amorphous SiO2 with a surface OH density of 4.1 nm⁻², band of the Si-O stretch of OH bonded to Si (mixed with the motion of the slab's own bonds; the lower in wavenumber of 2 such; 4 modes per cell) at the reacting site before the step O-H* + Hf(NEtMe)4 → O-Hf(NEtMe)3* + HNEtMe, cell area 1.5 nm² by rev-vdW-DF2 (remark: such values missed their lab check in r2SCAN+rVV10; one small patch, and a learned potential made the glass) -> intensity-weighted ⟨ν̃_harm⟩ 935 cm^-1